Simulation summary

HISS run on an As vacancy near the interface of HfO2 on GaAs(110), 0.9 Å into the GaAs from interface 1, the upper (110) face of GaAs against HfO2, at a site bonded to 3 Ga + 1 Hf (remark: one site in one model; includes a wider rearrangement of the stack; not converged with the cell's size; the same calculation in HSE06 missed its lab check) finished: effective correlation energy U (charge +2) = -1.28 eV, effective correlation energy U (charge +1) = 1.80 eV, effective correlation energy U (charge 0) = -0.22 eV
HISS run on interstitial O atom in the vicinity of the a-Al2O3/a-InGaZnO4 interface, located 2.3 Å from interface 1 within a-Al2O3, at q = +1 bonded to 1 Al + 1 In + 1 O, at q = -2 bonded to 2 Al + 1 In (remark: one site in one model; includes a wider rearrangement of the stack; the defect moves or rebonds away from this site; not converged with the cell's size; its depth differs with its charge; the same calculation in HSE06 missed its lab check) finished: effective correlation energy U (charge -1) = -0.59 eV
TASK run on interstitial O atom in the vicinity of the a-HfO2/a-In2O3 interface, layer: amorphous HfO2, distance from interface 1: 2.5 Å, bonded atoms: 2 Hf + 1 O (charge +2), 3 Hf (charge -2) (remark: one site in one model; includes a wider rearrangement of the stack; the defect moves or rebonds away from this site; not converged with the cell's size; its depth differs with its charge; the same calculation in HSE06 missed its lab check) finished: effective correlation energy U (charge -1) = -1.17 eV
r²SCAN run on interstitial O near the interface of Al2O3 on Al0.25Ga0.75N(0001), 3.8 Å into the amorphous Al2O3 from interface 1, the Ga face, (0001), of Al0.25Ga0.75N against Al2O3, bonded to 2 Al + 1 O at charge 0, bonded to 3 Al at charge -2 (remark: one site in one model; the same calculation in HSE06 missed its lab check) finished: effective correlation energy U (charge -1) = 0.01 eV